{"compound": "SmAu2Sn", "space_group": "Fm-3m", "method": "r2SCAN meta-GGA", "remark": "4f moments left out", "magnetization M [μB per atom]": 0.00}
{"compound": "ordered SnTe₀.₈Se₀.₂", "space_group": "I4/m, #87", "method": "r2SCAN+rVV10", "bulk modulus [GPa]": 48}
{"compound": "CaSb₂Te₄", "space_group": "R-3m, #166", "method": "Boltzmann equation in r2SCAN+rVV10", "Wigner coherence term as a fraction of the total lattice thermal conductivity at 300 K (r2SCAN, Boltzmann transport) [%]": 6.19, "ratio of largest to smallest principal lattice thermal conductivity at 300 K from the phonon Boltzmann equation at the r²SCAN level": 2.97, "lattice thermal conductivity along the least conductive direction at 300 K (BTE, r2SCAN) [W m⁻¹ K⁻¹]": 0.90, "average phonon broadening relative to mode frequency at 300 K from the BTE with the r2SCAN functional [%]": 1.86, "average lattice thermal conductivity at 300 K from the Boltzmann transport equation with r2SCAN [W m⁻¹ K⁻¹]": 2.09}
{"compound": "ordered Ba₂BiCd₀.₅Zn₀.₅O₆", "space_group": "R-3m, #166", "method": "r2SCAN+rVV10", "elastic shear modulus [GPa]": 53, "modulus of elasticity [GPa]": 137}
{"compound": "HfMnCo₂", "space_group": "Fm-3m, #225", "method": "DFT (PBEsol)", "phonon-limited resistivity along the most conductive direction at 300 K [μΩ cm]": 13.59, "mean current spin polarization ⟨P⟩ (e-ph scattering only) [%]": -20, "magnitude of the mean phonon-limited current spin polarization [%]": 20, "max. current spin polarization P_max over all directions (e–ph scattering only) [%]": 20}
{"compound": "Ni₅O₈", "space_group": "P2/m, #10", "method": "r2SCAN+U", "bulk modulus [GPa]": 81}
{"compound": "(121) Ba₃SnS surface", "space_group": "Pnma, #62", "method": "r2SCAN+rVV10", "surface energy γ [J/m2]": 0.54}
{"compound": "YZr3Rh3PtSb4", "space_group": "R3m", "method": "HSE06 hybrid DFT", "calculated bandgap energy [eV]": 1.43}
{"compound": "PrCd₃P₃", "space_group": "P6₃/mmc, #194", "method": "HSE06 hybrid DFT", "remark": "4f levels left out", "calculated smallest direct band-gap energy Eg,dir [eV]": 1.46, "calculated fundamental gap including spin–orbit effects [eV]": 0.96}
{"compound": "DyThNi₄", "space_group": "Pmmm, #47", "method": "r2SCAN meta-GGA", "remark": "4f moments left out; the magnetic order is undecided", "magnetization M [μB per atom]": 0.00}
{"compound": "KPt₂In", "space_group": "I-42d, #122", "method": "r2SCAN+rVV10", "enthalpy of formation [eV per atom]": 0.13}
{"compound": "Si₅C₆", "space_group": "R-3c, #167", "system": "temperature: 300", "method": "HSE06 hybrid DFT", "maximum directional lattice thermal conductivity κ_lat at T = 300 K (BTE with HSE06 force constants) [W m⁻¹ K⁻¹]": 157.27, "HSE06-BTE average κ_lat at 300 K with no isotope scattering [W m⁻¹ K⁻¹]": 163.48, "four-phonon scattering rate normalized to the total rate for heat-carrying phonons at 300 K (BTE at the HSE06 level) [%]": 1.1, "phonon mean free path at which the normalized cumulative κL reaches 0.5 (BTE with HSE06, T = 300 K) [nm]": 521.1, "a-axis lattice thermal conductivity at 300 K (BTE, HSE06) [W m⁻¹ K⁻¹]": 157.27, "lattice thermal conductivity κb at 300 K from HSE06 BTE calculations [W m⁻¹ K⁻¹]": 157.27}